Simulation summary

Au2ZnSiS4 (space group I-42m) by r²SCAN (remark: without LO-TO splitting) => ω_max(Γ) 490 cm^-1
CsAlC2S2O4 (space group P-1) by r²SCAN => atomic volume 18 Å³ per atom